amorphous SiO2 with 4.1 OH per nm², reaction O-H* + O-GeH3* → (O)2GeH2* + H2 (later ligand exchange; following O-H* + Ge2H6 → O-GeH3* + GeH4; the grafted Ge is bonded to one O of the surface; GeH3 = germyl), 1.45 nm² cell by rev-vdW-DF2//r2SCAN+rVV10 (remark: r2SCAN+rVV10 missed its lab check on barriers; may be largely strain; one patch of a glass that a learned potential made) => activation barrier 1.93 eV, activation energy of the reverse reaction starting from the adsorbed products 1.59 eV